Within transition-state theory on optB88-vdW//r2SCAN+rVV10 (no better than guessing on published processes), the initial uptake of (cyclopentadienyl)tris(dimethylamido)hafnium after the inhibitor butylphosphonic acid (100 Pa; a layer with a one-molecule gap in each cell wherever it stays) on bare Ru(0001) versus amorphous HfO2 with 6.7 OH per nm² (precursor at 10 Pa) (remark: r2SCAN+rVV10 missed its lab check on sticking probabilities; first steps on ideal surfaces, not a film's selectivity; one patch of a glass that a learned potential made; this approach missed its lab check on selectivity; uptake on HfO2 is rough; uptake on Ru(0001) is rough) is found to have a log10 of the uptake rate on Ru(0001) over that on HfO2 (150 °C) of -25.7 and a log10 of the uptake rate on Ru(0001) over that on HfO2 (250 °C) of -22.7.
the gas-phase insertion SiCl(CH3)3 + SiCl2 → CH3SiCl(CH3)SiCl2CH3 was studied in ωB97M-V//ωB97X-D3(BJ), where its reaction enthalpy at 298 K equals -133.5 kJ/mol, its Gibbs energy of reaction at 100 °C and 1 bar equals -74.5 kJ/mol, its Gibbs energy of reaction at 200 °C and 1 bar equals -57.6 kJ/mol, its Gibbs energy of reaction at 300 °C and 1 bar equals -40.8 kJ/mol and its Gibbs energy of reaction at 400 °C and 1 bar equals -24.1 kJ/mol.